First-principles data

crystal  case  functional  remark  result
glassy InGaZnO4  O atom (neighbours Ga at 1.97 Å (which has 5 O), In at 2.07 Å (5 O), In at 2.08 Å (5 O)), defect-free, quenched sample 2, 1 eV broadening, energy scale calibrated to ZnO's measured peak  r²SCAN with a full core hole  not checked against measurements; a learned potential made the glass  peak cross-section of the O K-edge absorption (1st of 3 peaks) 0.83 Mb; peak cross-section of the O K-edge absorption (2nd of 3 peaks) 0.62 Mb; peak cross-section of the O K-edge absorption (3rd of 3 peaks) 0.41 Mb
HfF4 adsorbed on the α-cristobalite SiO2 (101) surface (4.9 single silanols nm⁻²)  coverage 0.61 per nm², intact  r²SCAN+rVV10  -  net Bader charge on the adsorbate -0.07 e; vacuum level shift on adsorption 0.60 eV